crystal, symmetry, theory, Im ε_inter at ħω = 3 eV, Im ε_inter at ħω = 5 eV
Au3GeBi, Imma, r²SCAN, 12, 6.1